Computed values

DFT-r2SCAN gives Nb2AuGa in P4/mmm a main component Vzz of the EFG tensor at Au of -25.8 ×10²¹ V/m² and an EFG asymmetry (Au) of 0.00.
DFT-HSE06 predicts that interstitial B in calcite-type ScBO3 in R-3c (remark: further charges may be stable) has a (+1/+3) CTL above the VBM of 3.75 eV, a (−1/+1) CTL above the VBM of 5.31 eV and a (−1/+1) CTL below the CBM of 0.98 eV.
r²SCAN+SOC predicts that V2Pt9Al in P4/mmm has a mL(V) with spins along the a direction of 0.034 Bohr magnetons.
DFT-r2SCAN gives chalcopyrite-type LiPN2 (remark: signs depend on the cell's orientation) a Pockels tensor component r63 of -0.20 pm/V.
DFT-r2SCAN predicts that CaAgAu2Al2 in P-3m1 has a main component Vzz of the EFG tensor at Au of 12.1 ×10²¹ V/m², an EFG asymmetry (Au) of 0.00, a magnitude of the Au quadrupole coupling constant of 160 MHz and a frequency of the uppermost Au NQR line of 80.2 MHz.
r²SCAN+SOC gives MnAg4Au5 in P4/mmm an orbital magnetic moment of manganese with spins along c of 0.002 Bohr magnetons and a mL(Mn) with spins along the a direction of -0.005 Bohr magnetons.
r²SCAN+SOC gives LaRh2Cu4 in I4/mmm an orbital magnetic moment of lanthanum with spins along c of -0.013 Bohr magnetons, an orbital magnetic moment of rhodium with spins along c of 0.038 Bohr magnetons and a mL(Rh) with spins along the a direction of 0.077 Bohr magnetons.
r²SCAN+rVV10 gives Sr6GeN2 in C2/m a shortest Sr–N distance of 2.51 Å and a shortest Sr–Ge distance of 3.14 Å.
DFT-r2SCAN gives BaSrMnS3 in Pnma an antiferromagnetic-to-paramagnetic transition temperature of 29 K.
DFT-r2SCAN gives YZr3 in P-6m2 a magnetization M of 0.0 μB/atom.
DFT-r2SCAN gives Ca2PtZn2 in C2/c a main component Vzz of the EFG tensor at Pt of 3.33 ×10²¹ V/m² and an EFG asymmetry (Pt) of 0.93.
r²SCAN+SOC predicts that holes in BaSr2O3 in P-3m1 has a highest power factor normalised by the relaxation time at 900 K of 76 ×10¹⁰ W/(m K² s).
r²SCAN+SOC gives V2FeRu3 in P4/mmm an orbital magnetic moment of iron with spins along c of 0.063 Bohr magnetons and a mL(Fe) with spins along the a direction of 0.063 Bohr magnetons.
r²SCAN+rVV10 gives Ca5P3 in Pnma a shortest Ca–P distance of 2.77 Å.
r²SCAN+U predicts that Sr2MnNbO6 in I4/m has a theoretical bandgap of 1.2 eV.
r²SCAN+SOC predicts that TlSbP2S6 in P21 has an intrinsic carrier concentration ni at T = 900 K of 9.8e+14 cm⁻³.